| compound | symmetry | system | method | remark | result |
|---|---|---|---|---|---|
| CoSi | #198 | self-supporting film (orientation (100), thickness 1.75 nm), 32 atomic layers, both faces Co/Si-terminated and cut 0.87 Å above the next Co/Si layer, with 5.2 F atoms/nm² adsorbed in an ordered layer on the top face | DFT-r2SCAN | magnetic here, unlike the bulk, perhaps spuriously; functionals differ widely on its moments | Fermi-level DOS normalized per conductor atom 0.290 states/(eV atom) |
| corundum (Al2O3) | - | complex formed by La replacing Al and Si replacing Al, charge 0, spin 1/2, about C1 symmetry, nucleus: O with 2 Al at 1.71 to 1.80 Å and 1 La at 2.09 Å, 2.35 Å from the atom with the most spin | PBEsol on HSE06 geometries | this charge is never the stable one | Fermi contact hyperfine coupling a_iso of ¹⁷O -90.3 MHz; ¹⁷O anisotropic HFCC A_aniso (A∥ = A_iso + 2A_aniso) -13.4 MHz; CQ(¹⁷O) 3.03 MHz; atomic spin population (Voronoi partitioning) 0.106 electrons |
| vapor-phase conversion of IrCl(CO)3 and N2O to IrOCl(CO)3 and N2 via oxygen transfer | - | - | ωB97M-V//ωB97X-D3(BJ) | this method missed its lab check on transition metals' reaction enthalpies; a species has a lower, rearranged form | enthalpy change from reactants to products at 298 K 2.8 kJ/mol; Gibbs free energy of reaction at 100 °C and 1 bar 3.6 kJ/mol; Gibbs free energy of reaction at 200 °C and 1 bar 3.6 kJ/mol; Gibbs free energy of reaction at 300 °C and 1 bar 3.3 kJ/mol; Gibbs free energy of reaction at 400 °C and 1 bar 3.1 kJ/mol |
| pristine wurtzite ZnO(10-10) | - | surface O atom (bonded to H and 3 Zn; level with the adsorbate-free surface's top heavy atom) beside reacted H2S (split into SH (on Zn) and H (on O)), coverage 0.75 per nm² | r2SCAN ΔSCF on r2SCAN+rVV10 geometries | its lab check passed, but had no case like this; other products may be lower | O 1s core ionization energy (relative to the vacuum level of the surface with no adsorbate, calibrated using one experimental peak) 537.61 eV; ΔEB(O 1s) relative to the substrate line 2.14 eV; initial-state term of ΔEB(O 1s) relative to the substrate line 1.08 eV; O 1s final-state shift vs. the substrate line 1.06 eV |
| the gas-phase dissociative electron attachment e⁻ + BH2(NiPr2) → BH2 + NiPr2⁻ | - | - | ωB97M-V//ωB97X-D3(BJ) | not checked against measurements | 0 K thermochemical limit for the reaction 4.89 eV |
| free-standing rutile (P42/mnm) TiO2(110) slab with 6 cation layers | - | 2×1 cell, bare, doped with 1 N for O and 1 F for O per 38 Å² cell, dopants in the outermost cation layer | r2SCAN+rVV10 | not checked against measurements | nearest N–F separation 5.50 Å; average change in bond vectors far from the dopants 0.02 Å |
| the aqueous cleavage of the Si-O bond of Si(OH)3-OSn(OH)3 (a cluster model of a silicate of Sn) by H3PO4 | - | 3 further explicit waters, etchant at 1 mol/L, associative path | ωB97M-V/C-PCM//B3LYP-D4 | this method missed its lab check; the change with temperature is unreliable; the metal has fewer neighbors than in many solids, so may react far more easily than its film; the metal may hold too few waters; forms with a further bridge, which can be much lower, were left out | log10(k_Eyring/s⁻¹) per bond at 80 °C with 1 mol/L etchant 3.5; log10(k_Eyring/s⁻¹) per bond at 160 °C with 1 mol/L etchant 5.1 |
| amorphous mixed oxide of indium, gallium and zinc in the atomic proportions 2:3:1 | - | O atom (bonded to 1 In and 2 Ga; 2.82 Å from the defect) at interstitial H (charge -1; as a hydroxyl; nearest metals Ga at 2.4 Å, Zn at 2.6 Å, In at 2.8 Å, Ga at 3.0 Å and Ga at 3.1 Å) | HSE06 on r2SCAN geometries | such values missed their lab check; a learned potential made the glass; metals trap two of the electrons, and in HSE06 such forms are almost never as stable as charge +1; includes a lasting rearrangement of the glass | ¹⁷O NMR quadrupolar coupling parameter C_Q 3.73 MHz |
| amorphous mixed oxide of indium, gallium and zinc in the atomic proportions 5:1:6 | - | Zn atom (neighbours O at 1.88, 1.94 and 1.96 Å; nearest metal Zn at 2.86 Å; 1.74 Å from the defect) at an O vacancy with one H 4.0 Å away (charge 0; as H on metal; the missing O was bonded to 4 Zn; the metals nearest to the vacant site are Zn at 1.7 Å, Zn at 1.9 Å, Zn at 2.0 Å, In at 2.5 Å and Zn at 3.2 Å) | DFT-r2SCAN | not checked against measurements; a learned potential made the glass; it may ionize in a larger cell; the isotropic part lacks core polarization; this form is never the stable one in HSE06 | zinc-67 isotropic hyperfine constant 125 MHz; principal ⁶⁷Zn HFCC (smallest in magnitude) 116 MHz; zinc-67 principal hyperfine parameter A of intermediate magnitude 119 MHz; ⁶⁷Zn hyperfine principal value (largest in magnitude) 139 MHz |
| Mo diffusion along the coincidence interface of Ru(0001) with N-terminated TiN(111) | - | matched at 16:13 surface cells, rotated by 13.9°, TiN strained by 0.3% and 0.3% | DFT-r2SCAN | this method missed its lab check; an idealized interface | ΔE_seg (reference: most stable solute site in bulk Ru, negative = segregation favored) -1.00 eV |
| Si | - | complex formed by substitutional Sb and substitutional Se, in its lowest form at each charge | DFT-HSE06 | the pair may not be bound | (+2/+1) charge transition level above the VBM at +1.5% hydrostatic volume change 0.031 eV |
| step MoO* → Mo* + O* on the Si-terminated Mo3Si(110) surface with a Si precoverage of 14.8 nm⁻² | - | 1.35 nm² cell | harmonic transition-state theory on rev-vdW-DF2 | this method missed its lab check on clean surfaces' barriers; the surface itself rearranges; an adsorbed state may be short-lived; the layer has a lower arrangement that the search missed; the barrier may be too high, as the path starts above the reactants' lowest state; the saddle has no imaginary mode on a rigid slab; a lower path, on which other bonds change too, may exist | log10 of the forward rate constant in s⁻¹ at 200 °C 5.4; log10 of the forward rate constant in s⁻¹ at 300 °C 6.7; log10 of the forward rate constant in s⁻¹ at 400 °C 7.6 |